Zr₂IrAl₃ (No. 166) was studied in r²SCAN, where its cell volume per atom equals 17.0 Å³ per atom.

Within r²SCAN, the (100) surface of SrCaSi (Pnma) is found to have a surface energy per unit area of 0.69 J/m².

Within r2SCAN+rVV10, Ag₂CdSiTe₂Se₂ (No. 5) is found to have a shear modulus of elasticity of 14 GPa and an E-modulus of 37 GPa.

Within HSE06, Sr₁₆Co₇ScNb₈O₄₈ (No. 225) is found to have an E_f of -2.68 eV/atom.